compound, symmetry, system, functional, remark, result
AlOs, "Pm-3m, cubic", "unsupported Ø 1.47 nm nanowire with [100] axial orientation, made, 38 atoms per unit cell, composition Al₁₉Os₁₉", PBEsol on rescaled r2SCAN geometries, functionals differ widely on its moments, highest atom-resolved magnetic moment 0.10 Bohr magnetons; algebraically smallest magnetic moment on any atom (largest moment defined as positive) 0.00 Bohr magnetons; sum of local magnetic moments per 38-atom cell 0.45 Bohr magnetons
AsNb, "I4₁md, tetragonal", "unsupported (112) film with a thickness of 1.13 nm, made, 10 atomic planes, different top and bottom terminations (top: Nb), ordered array of 3.2 F adatoms per nm² on the upper surface", r²SCAN, "magnetic here, unlike the bulk, perhaps spuriously; functionals differ widely on its moments", highest atom-resolved magnetic moment 0.74 Bohr magnetons; algebraically smallest magnetic moment on any atom (largest moment defined as positive) -0.03 Bohr magnetons; sum of local magnetic moments per 21-atom cell 2.44 Bohr magnetons
ScAl, Pm-3m, "free-standing 0.78 nm diameter [110] nanowire, 12 atoms per repeat, as Al6Sc6", RPBE on rescaled r2SCAN geometries, -, highest atom-resolved magnetic moment 0.35 Bohr magnetons; algebraically smallest magnetic moment on any atom (largest moment defined as positive) -0.04 Bohr magnetons; sum of local magnetic moments per 12-atom cell 0.70 Bohr magnetons
NTa, "Fm-3m, cubic", "unsupported Ø 0.78 nm nanowire with [110] axial orientation, made, 14 atoms per unit cell, composition Ta₇N₇", RPBE on rescaled r2SCAN geometries, -, highest atom-resolved magnetic moment 0.38 Bohr magnetons; algebraically smallest magnetic moment on any atom (largest moment defined as positive) -0.01 Bohr magnetons; sum of local magnetic moments per 14-atom cell 0.65 Bohr magnetons
OsSi, "Pm-3m, cubic", "unsupported Ø 0.79 nm nanowire with [110] axial orientation, made, 16 atoms per unit cell, composition Os₈Si₈", RPBE on rescaled r2SCAN geometries, -, highest atom-resolved magnetic moment 0.57 Bohr magnetons; algebraically smallest magnetic moment on any atom (largest moment defined as positive) -0.03 Bohr magnetons; sum of local magnetic moments per 16-atom cell 2.84 Bohr magnetons
Si₂V, "P6₂22, hexagonal", "unsupported Ø 0.65 nm nanowire with [2-1-10] axial orientation, made, 12 atoms per unit cell, composition V₄Si₈", RPBE on rescaled r2SCAN geometries, partly reconstructed from the ideal cut; functionals differ widely on its moments, highest atom-resolved magnetic moment 1.10 Bohr magnetons; algebraically smallest magnetic moment on any atom (largest moment defined as positive) -0.40 Bohr magnetons; sum of local magnetic moments per 12-atom cell 2.13 Bohr magnetons
RhSi, "Pnma, orthorhombic", "unsupported (010) film with a thickness of 0.77 nm, made, thickness of 5 atomic planes", PBEsol on rescaled r2SCAN geometries, functionals differ widely on its moments, highest atom-resolved magnetic moment 0.00 Bohr magnetons